Computed values

gaseous RhCp(OH2)⁻, quartet, in loosely held pieces, anion of: aqua(cyclopentadienyl)rhodium by ωB97X-D3(BJ) => shortest Rh-C distance 2.319 Å, Rh-O distance 3.458 Å